Simulation summary

Mg2ScWO6 in R3, R3 order with 25% unlike pairs; SOGGA (remark: doubtful: it includes the strain energy of another functional's geometry); total energy with respect to the R3 configuration with 100% unlike-atom pairs: -2.308 meV atom⁻¹
Ni2 Pd3 Pt1 Si3 in Amm2; r²SCAN; distance from Pd to its farthest first-shell neighbor: 2.890 Å
potassium hexafluorobismuthate (KBiF₆) in R3̄; HISS; bulk elastic modulus: 12 GPa
Ga1 Zr3 in Pm3̄m; r²SCAN; elastic constant C44: 75.94 GPa; Poisson's ratio (Voigt–Reuss–Hill average): 0.269; longitudinal acoustic velocity (polycrystalline average): 5.099 km/s; isotropic aggregate VS: 2.869 km/s; θD from the mean sound velocity: 347.3 K